Within PW91+U, baddeleyite-type TiO2 (remark: doubtful) is found to have an effective mass of electrons of 2.62 mₑ. As measured, TiO2 (anatase, I41/amd) has an electron mass of 1 m_e (smallest effective mass, slightly oxygen-deficient).
Y2Sc2InN5 [R3m] (-2.25% uniaxial strain along [0001], other dimensions held) was studied in RPBE, where its effective mass of electrons equals 0.34 mₑ.
AlB5N6 [R32] (-0.8% uniaxial strain along [11-20]) was studied in PBE+D3(BJ) (remark: doubtful), where its effective mass of electrons equals 1.02 mₑ.
Within GGA-PBE, SnSi2O6 [C222, orthorhombic] ((100) biaxial strain, ε = +3%) is found to have an effective mass of electrons of 0.61 mₑ.
InGaSeTe [R3m, rhombohedral] was studied in PBE+D3(BJ), where its effective mass of electrons equals 0.07 mₑ.
Within GGA-PBE, AlB2N3 [Cmc21, orthorhombic] is found to have an effective mass of electrons of 0.88 mₑ.
Within r2SCAN+rVV10, cubic AlBiO3 is found to have an effective mass of electrons of 0.21 mₑ.
Within GGA-PBE, α-Si3N4 ((11-20) biaxial strain, ε = +3%) is found to have an effective mass of electrons of 0.43 mₑ. As measured, Si3N4 (amorphous) has an electron mass of 0.5 m_e (film, approximate value).